Task: estimate the HSE06 result for the point defect V_N[0] (next to 4 Al) in gallium aluminum nitride (GaAl2N3) (space group P31m) (36-atom supercell) (remark: doubtful).
Answer: cell spin magnetic moment 0.250 μ_B and maximum local spin moment 0.013 μ_B

Task: estimate the LDA+U result for the point defect Ge_V (site 1 of 2) in barium vanadium oxide (BaV2O6) (space group C222) (site fraction 1/6).
Answer: cell spin magnetic moment 1 μ_B and maximum local spin moment 0.455 μ_B

Task: estimate the PBEsol result for the point defect P_O in cubic double perovskite NbAlSr2O6 (site fraction 1/24).
Answer: cell spin magnetic moment 1 μ_B and maximum local spin moment 0.314 μ_B

Task: estimate the AK13 result for a neutral Zn vacancy in Sr2MnZnO2S2 (space group Cm) (32-atom cell).
Answer: cell spin magnetic moment 0.000 μ_B and maximum local spin moment 4.346 μ_B

Task: estimate the DD-r2SCANH result for the point defect Ag_Mg (site 1 of 3) in magnesium cadmium zinc sulfide (Mg3CdZn4S8) (space group P3m1) (site fraction 1/9) (remark: doubtful).
Answer: cell spin magnetic moment 0.000 μ_B and maximum local spin moment 0.028 μ_B

Task: estimate the r2SCAN+rVV10 result for the point defect C_N in magnesium vanadium nitride (Mg4VN4) (space group P-43m) (25% C substitution).
Answer: cell spin magnetic moment 0.000 μ_B and maximum local spin moment 0.000 μ_B

Task: estimate the PBEsol result for the point defect As_O in LiNbO3-type TiZnO3 (site fraction 1/24).
Answer: cell spin magnetic moment 1 μ_B and maximum local spin moment 0.292 μ_B

Task: estimate the PBEsol result for the point defect Mn_Ge in chalcopyrite MgGeP2 (site fraction 1/8).
Answer: cell spin magnetic moment 3 μ_B and maximum local spin moment 2.469 μ_B